ScAl [Pm-3m], Ca migration by the vacancy mechanism, starting from Ca on Al's site and a vacancy of Al, whose lowest pair has Ca moved to Sc's site by RPBE on r2SCAN geometries (remark: the same calculation in r2SCAN missed its lab check; the whole cell distorts, so it may depend on the cell's size; an upper bound) => activation energy of diffusion at a fixed vacancy concentration 2.39 eV
iridium monosilicide [Pnma, no. 62], Cu diffusion by exchange with a vacancy, at an Ir lattice site with a paired Ir vacancy, cell axes ordered b < a < c by r²SCAN (remark: this method missed its lab check; an upper bound) => activation energy of diffusion at a fixed vacancy concentration 3.11 eV
ZrSi2 [Cmcm], Re migration by the vacancy mechanism, on Zr's site, paired with a vacancy of Zr, axes c < a < b by PBEsol on r2SCAN geometries (remark: the same calculation in r2SCAN missed its lab check; an upper bound) => activation energy of diffusion at a fixed vacancy concentration 3.86 eV
RuSi [Pm-3m], Li migration by the vacancy mechanism, on Si's site, paired with a vacancy of Si by PBEsol on r2SCAN geometries (remark: the same calculation in r2SCAN missed its lab check; may not be converged with the cell's size) => activation energy of diffusion at a fixed vacancy concentration 2.65 eV